First-principles data

1. CrFe4Pt (space group F-43m, cubic): PET-OMat-S (machine-learned potential) volume 12 Å³/atom
2. ordered Ga0.2Al0.8Sb (space group I-4m2, tetragonal): DFT-r2SCAN hole mass (harmonic mean over directions) 0.217 m_e
3. Lu2InSe (space group R-3m), on the lattice of Sc2InSe: BLYP density of states within about 0.2 eV of the Fermi level 0.427 states/eV per atom, mean Fermi velocity 5.296 10⁵ m/s
4. Au5Pd (space group R32, rhombohedral): EAM (force field) volume 17 Å³/atom